ordered Mg0.875Zn0.125O [Cm], neutral vacant magnesium site (Va_Mg) (site 6 of 7), 32-atom cell, from the pure elements | PBEsol | E_form 8.53 eV
Ti2PdZn [F-43m] | HSE06 | mean density of states in a window of roughly ±0.4 eV centred on E_F 0.625 states/eV per atom | spin polarization near the Fermi level 31.05 % | highest spin magnetic moment among all atomic sites 1.368 μ_B
MgNiSi [P4/nmm], neutral silicon antisite on the magnesium site (Si_Mg), 48-atom cell | PBEsol | mean density of states in a window of roughly ±0.4 eV centred on E_F 0.493 states/eV per atom
Sr9Sn3O2 [P-3m1], substitutional antimony on the tin site (Sb_Sn) (site 2 of 2), 1 in 6 | PBEsol | calculated gap between the highest occupied and lowest unoccupied levels 0.000 eV
TiMnPd14 [P4/mmm], neutral carbon in an interstitial position (C_i), 32-atom cell, from the pure elements | r2SCAN | E_form 0.74 eV
NpPd2Ge2 [I4/mmm], (1 0 0) slab, 4.1 Å film | r2SCAN | work function φ 4.26 eV
Ca2SnTe3 [P-3m1] | PBEsol | orientationally averaged effective hole mass (harmonic average) 0.308 m₀ | Hill-averaged shear modulus G_H 24.81 GPa | polycrystalline Young's modulus (Hill) 62.20 GPa | elastic stiffness coefficient c11 71.86 GPa | elastic stiffness coefficient c12 21.04 GPa
VCr2Mn [F-43m] | r2SCAN (remark: doubtful) | formation energy from the elements -0.09 eV/atom
Ca3Ir2Ge4 [C2/m], (010) surface, 4.3 Å film | r2SCAN+SOC (remark: doubtful) | mean density of states in a window of roughly ±0.2 eV centred on E_F 0.432 states/eV per atom
Rb5CuBi2 [R-3m] | AM05 | atomic volume 41.8 Å3/atom
GeTe, sheet | sX-LDA | VBM depth below vacuum 4.84 eV
RuIr [I41/amd], (110) surface, 9.4 Å film | r2SCAN | mean density of states in a window of roughly ±0.2 eV centred on E_F 1.242 states/eV per atom
ordered BaSe0.5Te0.5 [R-3m], substitutional bismuth on the tellurium site (Bi_Te), 1 in 7 | WC | calculated width of the largest electronic gap close to E_F 0.979 eV | calculated gap between the highest occupied and lowest unoccupied levels 0.000 eV
ZnAl3, slab cut parallel to the (110) plane, about 8 Å thick ({100} on the underlying cubic axes) | PBEsol | work function φ 4.47 eV
ScZr9In2 [P4/mmm], substitutional magnesium on the indium site (Mg_In), 1 in 8 | HSEsol | mean density of states in a window of roughly ±0.4 eV centred on E_F 0.838 states/eV per atom
Pd5Zn6 [C2/m], (1 1 0) slab, 10.5 Å film | HISS (remark: doubtful: it includes the strain energy of another functional's geometry) | E_surf 1.23 J/m2
Sr2FeRuO6 [Fm-3m] | LDA+SOC | mean density of states in a window of roughly ±0.4 eV centred on E_F 0.599 states/eV per atom | highest spin magnetic moment among all atomic sites 3.277 μ_B | magnitude of the largest atomic orbital magnetic moment 0.047 μ_B
Ba4Ga [I4/m], (0 0 1) slab, 12.5 Å film | r2SCAN | work function φ 2.41 eV
SrMg2In6 [Immm], (1 0 0) slab, 6.7 Å film | HSE06 (remark: doubtful: the cells may differ in a second way, such as a distortion that only some of them made, so their differences needn't come from the stated change) | mean density of states in a window of roughly ±0.2 eV centred on E_F 0.425 states/eV per atom
LaRu2SiAs [I4mm], (1 0 0) slab, 6.3 Å film | r2SCAN+SOC (remark: doubtful: it includes the strain energy of another functional's geometry) | E_surf 1.90 J/m2
Nb2Mo [I4/mmm], (001) surface, 14.6 Å film | SG4 | work function φ 3.72 eV
MgYZn4 [P6/mmm], substitutional aluminum on the magnesium site (Al_Mg), 1 in 6 | r2SCAN | mean density of states in a window of roughly ±0.4 eV centred on E_F 0.422 states/eV per atom
LaCo4B4 [P42/n], (0 0 1) slab, 5.6 Å film | r2SCAN | work function φ 3.91 eV
Cs2SiH2F4 [C2/m], (0 1 0) slab, 8.8 Å film | N12-SX | EA 1.70 eV